At the DFT-PBEsol level, substitutional cadmium on the indium site (12-fold site) in tetragonal YAgIn$_5$ (P4/mmm, #123) (1 in 20) shows a substitution energy E$_{sub}$ of -0.1 eV.

At the r2SCAN+rVV10 level, monoclinic Tl$_4$ZrTe$_4$(110) surface (C2/m, #12) (12.1 Å film) shows an ionization energy of 4.7 eV.

At the SG4 level, monoclinic Ag$_2$In$_2$SiS$_6$ (Cc, #9) shows a calculated widest band gap in the vicinity of the Fermi level of 0.983 eV and a calculated E$_{LUMO}$ − E$_{HOMO}$ of 0.983 eV. As measured, it has an optical gap of 2.0 eV (single crystal, 300 K, at fixed absorption level 300 cm-1, optical transmission).

At the DFT-r2SCAN level, orthorhombic YRhZn$_2$Cd$_2$ (Imm2, #44) (remark: doubtful: the cell is unstable against strain in DFT) shows a shear modulus (VRH average) of 35.16 GPa, an E$_{VRH}$ of 94.52 GPa, a Poisson's ratio (Hill) of 0.344, a v$_L$ (polycrystal) of 4.179 km/s, a transverse wave speed c$_T$ in a polycrystalline solid of 2.037 km/s and an elastic Debye temperature θ$_D$ of 260.6 K.

At the DFT-PBEsol level, monoclinic Y$_3$ScAl$_2$N$_6$ (C2/m, #12) shows a bulk modulus B of 167 GPa.

According to DFT-PBEsol, Ca4In8O15N (P1) has a length of lattice vector a of 5.562 Å, a b lattice parameter of 6.430 Å and a c lattice constant of 10.84 Å.

According to r2SCAN+D3(BJ), the (111) surface of YbSn3 (Pm-3m) (5.3 Å film) (remark: doubtful) has a density of states N(E) averaged over approximately E$_F$ ± 0.2 eV of 0.530 states/eV per atom.

According to PET-OMAD-S (machine-learned potential), orthorhombic Rb$_2$MgClBr$_3$ (Immm, #71) (remark: without LO-TO splitting) has a highest Γ-point phonon frequency of 267 cm^-1.

According to r2SCAN+D3(BJ), trigonal Hf$_2$Ti$_3$N$_4$ (P$\bar{3}$m1, #164) has a density of states N(E) averaged over approximately E$_F$ ± 0.4 eV of 0.435 states/eV per atom.

According to N12, tetragonal FeSb$_2$O$_6$(100) surface (P4$_2$/mnm, #136) (9.4 Å film) has an E$_{vac}$ − E$_F$ of 5.9 eV.

According to r2SCAN+SOC, the (110) surface of Zr5Se4 (I4/m) (14.6 Å film) has a calculated energy gap of 0.0 eV.

At the DFT-PBEsol level, monoclinic MoWS$_3$ (Pm, #6) shows an E$_f$ of -0.7 eV/atom.

At the DFT-PBEsol level, Y3Ir (Pnma) shows an E$_f$ of -0.5 eV/atom.

At the v2-sregTM level, orthorhombic Ta$_3$WMo$_2$(100) surface (Cmmm, #65) (11.5 Å film) shows a density of states N(E) averaged over approximately E$_F$ ± 0.2 eV of 0.794 states/eV per atom.

According to r2SCAN+SOC, orthorhombic La$_2$GaTe(001) surface (Cmcm, #63) (8.7 Å film) (remark: doubtful: it includes the strain energy of another functional's geometry) has a specific surface energy of 0.9 J m-2.

According to r2SCAN+D3(BJ), monoclinic TaOBr$_2$I (C2/m, #12) has an E$_f$ of -1.7 eV/atom.

At the DFT-PBEsol level, monoclinic Mg$_4$Co(001) surface (C2/c, #15) (7.8 Å film) shows a net magnetic moment μ of 0.2 Bohr magnetons per atom.

At the DFT (LDA) level, the (110) surface of BaSrSi (F-43m) (10.9 Å film) shows an ionization energy of 2.0 eV.

According to PET-OMAD-S (machine-learned potential), the (100) surface of BaAu2BiSb (P4/nmm) (7.4 Å film) has a specific surface energy of 0.5 J m-2.

According to DFT-PBEsol, tetragonal Rh$_4$PtGa$_5$ (P4/mmm, #123) has a density of states N(E) averaged over approximately E$_F$ ± 0.2 eV of 0.356 states/eV per atom.

At the PET-OMAD-S+D3(BJ) (machine-learned potential) level, rhombohedral InGa$_2$B$_2$P$_5$(11$\bar{2}$0) surface (R3m, #160) (3.6 Å film) shows a specific surface energy of 0.8 J m-2.

At the mTASK level, orthorhombic Ti$_2$RuCoSi$_2$ (Pmn2$_1$, #31) shows a density of states N(E) averaged over approximately E$_F$ ± 0.4 eV of 0.567 states/eV per atom.

According to optB86b-vdW, tetragonal Ti$_2$Pd$_2$GaBi(110) surface (I$\bar{4}$2d, #122) (8.6 Å film) has an E$_{vac}$ − E$_F$ of 4.2 eV.

At the PBEsol+DMFT level, tetragonal MoFePtNi(100) surface (I$\bar{4}$m2, #119) (5.4 Å film) shows a largest long-lived d-shell local moment in the paramagnetic state of 2.686 μB and a maximum short-time (τ = 0) d-shell moment of 2.849 μB.